Within HSE06, Na5PO4Te in P4/nmm, tetragonal is found to have a cell volume per atom of 19.0 Å³ per atom. Within PBEsol, ordered Mg0.8Zn0.2Se in R3m, rhombohedral is found to have a ΔEf of -1.09 eV per atom. SrNi4P2 in P42/mnm, tetragonal was studied in PBEsol (remark: without LO-TO splitting), where its maximum zone-center phonon frequency (no LO-TO splitting) equals 359 cm⁻¹. Within PBEsol, Cs3KTa3BiO12 in R-3m is found to have a mean density of states in a window of roughly ±0.4 eV centred on EF of 0.397 states/eV per atom.